Relaxed structures from a DFT study of a Si vacancy near the interface of SiO2 on 4H-SiC(1-100)

They can include metastable forms and reference structures, such as a clean host or a free molecule. Learned potentials proposed many of the starting structures, and made any amorphous part.

A periodic cell (C160H8O138Si223, charge -2), relaxed in HSE06:
529
Lattice="12.3112 10.0772 0 -12.3112 10.0772 0 -0.1149 0.7693 25.09" pbc="T T T"
Si -4.68 5.168 0.2
Si 4.531 5.277 0.18
C -4.542 7.074 0.212
C 7.771 7.073 0.21
C -7.694 7.197 0.162
C 4.614 7.193 0.163
H -9.26 10.036 0.189
H 3.036 10.028 0.175
Si -4.68 15.245 0.201
Si 4.535 15.36 0.182
Si 1.486 5.295 0.332
C 1.497 7.185 0.255
Si 1.487 15.377 0.331
C 1.5 17.267 0.251
Si -1.554 5.148 0.371
C -1.565 7.04 0.378
Si -1.556 15.227 0.372
C -1.562 17.118 0.377
Si 3.036 2.787 1.134
C -3.151 4.544 1.14
Si -9.243 7.768 1.144
Si -6.137 7.773 1.07
Si 3.064 7.764 1.142
Si 6.175 7.771 1.067
Si 6.106 12.77 1.146
Si 3.035 12.867 1.13
C -3.152 14.622 1.143
C -6.231 14.656 1.059
C 6.082 14.656 1.058
Si -3.115 2.698 1.241
Si -0.005 2.651 1.177
C -0.002 4.538 1.189
C 3.043 4.679 1.193
Si -3.09 7.76 1.215
Si -0.026 7.763 1.196
Si 9.224 7.759 1.215
C -9.254 9.636 1.211
C -0.07 9.642 1.209
C 3.049 9.633 1.199
C -6.133 9.657 1.178
C -3.111 9.656 1.199
C 6.177 9.656 1.168
C 9.204 9.655 1.193
Si -0.008 12.731 1.175
Si -6.206 12.771 1.156
Si -3.118 12.778 1.247
C -0.002 14.618 1.187
C 3.045 14.761 1.189
Si -0.022 17.841 1.199
C -0.064 19.72 1.209
C 1.542 2.091 2.042
Si -7.707 10.285 2.041
Si 4.598 10.284 2.023
C -7.751 12.183 2.016
C 1.539 12.168 2.035
C 4.558 12.184 2.003
C -1.557 2.084 2.081
Si -10.798 10.275 2.059
Si -4.638 10.272 2.11
Si -1.58 10.268 2.114
Si 1.509 10.275 2.052
Si 7.675 10.269 2.1
Si 10.735 10.265 2.113
C -4.67 12.168 2.083
C -1.56 12.162 2.084
C 7.642 12.167 2.071
Si -6.19 5.222 2.883
Si -3.12 5.216 2.928
Si 6.121 5.222 2.888
C -6.15 7.121 2.861
C -0.019 7.105 2.949
C 3.061 7.141 2.921
C 6.16 7.121 2.859
Si -3.12 15.295 2.933
C 3.069 17.223 2.924
Si -0.017 5.204 2.962
Si 3.058 5.254 2.96
C -3.094 7.112 2.958
Si -0.017 15.285 2.963
Si 3.058 15.336 2.955
C -3.09 17.19 2.959
C -0.013 17.184 2.953
Si -1.557 2.706 3.844
Si 1.528 2.709 3.83
C -4.656 4.6 3.804
C -1.573 4.595 3.821
C 1.525 4.6 3.848
C 4.597 4.605 3.813
Si -4.637 7.742 3.823
Si -1.555 7.737 3.847
Si 7.677 7.74 3.827
Si -7.694 7.76 3.794
Si 1.521 7.75 3.829
Si 4.611 7.757 3.785
C -10.795 9.642 3.831
C -7.701 9.648 3.816
C 1.508 9.639 3.823
C 4.598 9.646 3.793
C 7.677 9.63 3.846
Si -7.727 12.793 3.813
Si -4.65 12.791 3.845
Si -1.559 12.789 3.848
Si 1.525 12.792 3.82
Si 4.58 12.795 3.797
Si 7.662 12.788 3.833
C -4.658 14.678 3.81
C -1.572 14.675 3.823
C 1.529 14.681 3.839
C 4.598 14.686 3.806
Si 1.527 17.83 3.84
C -4.633 9.629 3.86
C -1.567 9.626 3.864
C 10.749 9.625 3.86
Si -1.55 17.813 3.859
Si -0.017 0.185 4.735
C -0.016 2.086 4.712
Si -9.248 10.267 4.715
Si -6.175 10.274 4.726
Si -3.099 10.267 4.748
Si -0.021 10.268 4.729
Si 3.056 10.267 4.698
Si 6.125 10.271 4.696
Si 9.214 10.261 4.74
C -9.252 12.163 4.712
C -6.188 12.166 4.705
C -3.102 12.162 4.724
C -0.015 12.164 4.707
C 3.056 12.164 4.695
C 6.118 12.167 4.68
C 9.21 12.162 4.712
Si -4.64 5.234 5.591
Si -1.563 5.231 5.603
Si 1.52 5.229 5.625
Si 4.605 5.235 5.596
C -7.694 7.135 5.574
C -4.631 7.126 5.593
C -1.557 7.122 5.612
C 1.516 7.123 5.603
C 4.601 7.13 5.559
C 7.681 7.126 5.594
Si -4.638 15.312 5.602
Si -1.559 15.313 5.611
Si 1.523 15.319 5.616
Si 4.603 15.317 5.586
C -1.55 17.201 5.622
C 1.53 17.21 5.609
C 6.122 9.643 6.446
Si -3.09 2.713 6.489
Si -0.024 2.705 6.49
C -3.095 4.604 6.479
C -0.031 4.598 6.496
C 3.067 4.6 6.5
Si -9.236 7.749 6.49
Si -0.023 7.746 6.504
Si 3.064 7.745 6.476
Si -6.162 7.757 6.482
Si -3.095 7.752 6.497
Si 6.137 7.752 6.468
C -9.243 9.639 6.489
C -6.163 9.644 6.494
C -3.091 9.64 6.513
C -0.022 9.633 6.496
C 3.051 9.636 6.469
C 9.213 9.64 6.498
Si -9.25 12.787 6.49
Si -6.17 12.796 6.48
Si -3.091 12.795 6.503
Si -0.019 12.799 6.481
Si 3.056 12.793 6.469
Si 6.131 12.797 6.45
C -6.176 14.679 6.477
C -3.094 14.677 6.484
C -0.015 14.682 6.479
C 3.072 14.684 6.49
C 6.132 14.685 6.462
Si -3.086 17.823 6.52
C -0.016 19.713 6.497
Si -0.02 17.818 6.553
Si 4.595 10.268 7.343
Si 7.65 10.295 7.331
C 1.513 12.161 7.346
C 4.601 12.166 7.319
C 7.666 12.185 7.325
C -1.551 2.085 7.384
C 1.512 2.082 7.361
Si -10.792 10.262 7.381
Si -7.704 10.271 7.375
Si -4.627 10.284 7.393
Si -1.549 10.274 7.4
Si 1.516 10.267 7.37
Si 10.758 10.25 7.398
C -7.702 12.165 7.351
C -4.635 12.177 7.375
C -1.542 12.167 7.379
C -6.141 7.131 8.247
C 6.127 7.134 8.215
Si 6.142 15.315 8.237
Si -3.092 5.232 8.264
Si -0.041 5.225 8.281
Si 3.07 5.227 8.291
C -3.092 7.128 8.268
C -0.037 7.119 8.281
C 3.052 7.12 8.252
Si -6.158 15.33 8.258
Si -3.089 15.319 8.276
Si 3.081 15.314 8.28
Si -0.017 15.36 8.26
C -3.136 17.191 8.273
C -0.025 17.217 8.296
C 3.102 17.207 8.273
Si 1.501 2.692 9.134
C -4.643 4.606 9.097
C 1.497 4.584 9.144
Si 1.513 7.741 9.143
Si 4.618 7.737 9.11
C -7.681 9.635 9.145
C 1.506 9.627 9.146
C 4.583 9.622 9.101
C 7.605 9.705 9.056
Si -7.687 12.802 9.112
Si 1.507 12.783 9.113
Si 4.61 12.792 9.077
Si 7.672 12.789 9.11
C -4.632 14.715 9.137
C -1.52 14.69 9.146
C 1.524 14.667 9.128
Si 1.513 17.811 9.128
Si -1.56 2.698 9.178
C -1.573 4.601 9.2
C 4.627 4.607 9.178
Si -7.656 7.746 9.152
Si -4.618 7.765 9.163
Si -1.575 7.753 9.183
Si 7.661 7.829 9.153
C -10.785 9.629 9.154
C -1.546 9.642 9.178
C -4.614 9.655 9.163
C 10.753 9.666 9.165
Si -4.618 12.838 9.155
Si -1.537 12.808 9.161
C 4.634 14.682 9.167
Si -1.932 17.926 9.509
C -9.238 12.129 9.924
C 3.069 12.123 9.899
Si -9.233 10.231 10.014
Si 3.065 10.225 9.995
Si 9.157 10.23 9.983
Si -6.152 10.316 10.026
Si 6.116 10.282 9.961
C -6.167 12.201 10.018
C -3.078 12.186 10.012
C 6.115 12.16 9.954
C 9.191 12.155 9.977
Si -0.027 20.326 10.047
C -0.003 2.08 10.098
Si -3.075 10.317 10.056
Si -0.01 10.271 10.073
C 0.01 12.169 10.081
O -1.036 16.919 10.779
Si -4.637 5.22 10.857
Si 1.482 5.223 10.91
C -7.571 7.119 10.941
C -4.601 7.14 10.948
C 1.51 7.118 10.918
C 4.653 7.122 10.88
C 7.755 7.277 10.92
C 9.06 8.187 10.868
Si 1.552 15.289 10.893
Si -4.504 15.418 10.923
C 1.642 17.178 10.925
Si -1.597 5.232 11.007
Si 4.683 5.249 10.987
C -1.602 7.144 10.986
Si -1.506 15.23 10.963
Si 4.704 15.285 10.99
Si -9.26 12.779 11.623
Si 3.069 12.761 11.598
C 3.036 4.59 11.736
Si 3.112 7.688 11.748
C 9.207 9.529 11.685
C 6.127 9.677 11.725
Si 6.107 12.69 11.726
C 3.088 14.649 11.737
C -3.031 14.752 11.732
C -3.176 4.507 11.788
Si -0.033 7.756 11.797
Si 6.163 7.817 11.759
Si -6.084 7.852 11.842
C -9.198 9.568 11.803
C 3.085 9.559 11.777
C -6.121 9.747 11.797
C -3.073 9.736 11.848
Si 9.21 12.68 11.76
Si -6.181 12.877 11.783
Si -3.03 12.932 11.764
Si 0.103 17.748 11.751
Si 3.193 17.77 11.777
C -0.021 19.595 11.814
Si -0.022 2.698 11.914
C -0.058 4.612 11.913
Si -3.119 7.851 11.874
C -0.005 9.623 11.877
Si 0.03 12.804 11.894
C 6.253 14.578 11.871
C 0.034 14.677 11.887
C -6.039 14.754 11.891
C 1.618 2.003 12.646
Si 7.714 10.112 12.614
Si 4.608 10.262 12.636
C 1.645 12.108 12.631
C -7.769 12.223 12.619
C 4.531 12.151 12.592
C -1.582 1.954 12.653
Si 10.712 10.127 12.688
Si -10.751 10.163 12.658
Si 1.591 10.208 12.674
Si -7.69 10.33 12.66
Si -4.603 10.462 12.716
C 7.637 12.059 12.658
C -1.538 12.193 12.686
C -4.6 12.378 12.669
Si -1.528 10.329 12.774
O -3.581 4.905 13.144
O 3.207 6.923 13.208
O 3.34 16.989 13.233
O -0.16 17.113 13.223
O -0.12 7.082 13.292
Si 2.92 5.337 13.433
O 6.019 7.495 13.399
Si 3.005 15.404 13.433
O -5.899 7.55 13.474
O -3.319 7.594 13.508
Si 7.203 14.454 13.521
Si 0.024 5.484 13.586
Si -5.124 14.874 13.61
Si 0.069 15.526 13.562
H -1.674 2.287 13.696
H -1.595 12.593 13.706
O -4.591 13.278 13.815
O 2.122 12.602 13.918
O 7.377 12.839 13.875
O 2.106 2.421 13.957
O 7.85 9.157 13.959
H 4.652 9.825 14.047
O -4.25 16.277 13.96
H -7.672 9.871 14.066
Si 3.76 12.841 14.109
Si -8.581 12.858 14.148
O 1.563 15.355 14.15
O 1.493 5.237 14.175
O -10.662 9.617 14.187
O 1.755 9.704 14.211
O -4.653 9.782 14.208
Si 7.355 7.644 14.345
Si -4.625 8.152 14.327
O 10.78 9.722 14.293
O 3.991 14.464 14.333
O 3.84 4.397 14.366
O -1.464 9.869 14.358
O -0.982 5.051 14.777
O -0.91 15.132 14.789
O -5.631 5.051 14.864
O -6.107 14.895 14.9
O 4.166 12.142 15.486
O -8.081 12.197 15.516
Si 1.648 19.014 15.645
Si 1.776 8.985 15.651
O 2.799 7.721 15.758
O 2.667 17.748 15.767
Si -1.261 19.423 15.839
O -4.645 7.847 15.919
O 0.245 8.525 15.941
Si -1.108 9.425 15.873
O 7.357 7.788 15.98
O 0.12 18.562 15.963
Si -1.065 4.625 16.328
Si 6.066 15.226 16.348
O -1.386 3.039 16.414
Si -0.97 14.745 16.355
O 5.004 16.455 16.363
O 9.78 8.598 16.484
O -1.281 13.161 16.458
Si -6.315 15.12 16.456
O 5.031 6.346 16.613
O -2.34 8.694 16.594
O -10.133 10.046 16.717
O 2.289 10.078 16.75
Si -8.399 7.47 16.796
O 11.325 10.63 16.782
O -0.772 10.686 16.811
Si 3.955 7.495 16.883
Si 4.187 12.895 16.913
O 5.476 13.84 16.939
O -2.292 5.388 17.03
O -7.785 8.98 17.046
Si -8.193 12.88 16.976
O 2.839 3.782 17.081
O 0.338 4.86 17.141
O 4.61 8.988 17.142
O 2.957 13.92 17.132
O 0.454 14.995 17.13
O -4.854 15.209 17.093
O -2.172 15.509 17.101
Si 8.344 8.301 17.18
Si -3.787 8.361 17.226
O -6.938 13.838 17.236
O -5.001 5.35 17.314
Si -0.73 1.972 17.435
Si -0.608 12.105 17.476
O 0.825 2.348 17.677
Si -8.829 10.086 17.684
Si 3.583 10.132 17.731
O 0.935 12.499 17.74
Si 1.423 3.851 17.823
O -8.26 11.578 17.939
O 4.185 11.627 17.926
Si 1.526 14.002 17.852
Si -3.556 15.558 17.94
Si -3.578 5.533 17.995
O -4.528 9.637 17.961
O 7.719 9.612 17.963
O 3.262 17.099 18.217
O -3.61 7.146 18.323
O 3.165 7.124 18.255
O -3.757 17.156 18.271
O -1.353 2.129 18.915
O -1.283 12.21 18.932
O -3.494 4.356 19.131
O -3.494 14.424 19.119
O -9.214 9.517 19.152
O 3.17 9.614 19.213
O 1.721 4.263 19.359
O 1.777 14.425 19.39
Si -9.003 7.956 19.541
Si -4.311 10.199 19.499
Si 7.979 10.181 19.489
Si 3.301 8.036 19.583
O -2.742 9.789 19.644
O 9.547 9.758 19.624
O 7.85 11.847 19.772
O -4.448 11.855 19.789
O -7.521 7.772 20.144
O 4.785 7.769 20.154
Si -3.786 13.328 20.303
Si 8.505 13.321 20.302
O -0.632 8.172 20.386
O -0.63 18.237 20.366
Si -1.087 2.162 20.513
O 2.066 7.647 20.518
O -5.326 9.308 20.456
O 6.979 9.306 20.473
Si -1.052 12.247 20.532
O 2.068 17.622 20.464
Si -1.669 19.445 20.743
Si -1.661 9.383 20.768
Si 1.161 4.325 20.872
Si 1.181 14.422 20.89
O 0.129 3.089 21.022
O 11.491 10.723 21.023
O 0.178 13.162 21.024
O -2.459 2.794 21.082
O 0.386 5.746 21.054
Si 0.596 7.354 21.101
Si -6.229 8.068 21.063
Si 6.079 8.061 21.072
O -0.808 10.734 21.062
O -2.43 12.889 21.075
O 0.353 15.811 21.092
Si 0.595 17.415 21.085
O -5.406 6.677 21.249
O 6.905 6.673 21.254
O -4.546 14.265 21.431
O 7.747 14.263 21.429
O 2.392 4.138 21.95
O -2.655 8.98 21.966
O 9.666 8.974 21.959
O 2.415 14.232 21.956
Si -4.534 5.649 22.167
Si -4.527 15.726 22.169
O -3.096 6.432 22.349
O -3.09 16.51 22.35
O 5.464 8.345 22.53
O -6.842 8.358 22.52
O 0.612 7.892 22.61
O 0.634 17.991 22.579
Si -2.955 7.889 23.084
O -9.373 8.987 23.137
O 2.93 8.984 23.142
Si -2.946 17.967 23.083
Si 2.727 4.51 23.497
Si 2.738 14.598 23.503
Si -7.835 8.94 23.629
Si 4.47 8.936 23.632
O -5.001 5.472 23.722
Si 1.403 8.796 23.67
O -11.545 10.309 23.699
O 0.758 10.303 23.702
O 4.98 10.495 23.748
O -4.997 15.548 23.723
Si 1.41 18.879 23.663
O 4.079 5.42 23.757
O -7.33 10.498 23.755
O 4.091 15.504 23.759
O 1.452 5.427 23.921
O -4.325 8.235 23.923
O 7.995 8.236 23.923
O -4.657 10.981 23.885
O -1.817 10.952 23.916
O 7.658 10.982 23.878
O 10.502 10.952 23.912
O 1.459 15.513 23.919
H -1.618 5.506 24.048
H -1.622 15.583 24.049
O -1.683 8.113 24.062
O -1.671 18.19 24.059
Si -0.323 1.042 24.588
O 2.855 3.269 24.574
Si -0.329 11.119 24.588
Si -6.13 11.198 24.58
Si 6.182 11.195 24.571
Si -3.237 11.289 24.63
Si 9.079 11.288 24.624
O 2.858 13.351 24.571
O -0.084 2.658 24.785
O -0.091 12.734 24.784
O -6.345 12.804 24.766
O 5.968 12.803 24.756
O -3.227 12.909 24.835
O 9.091 12.908 24.828
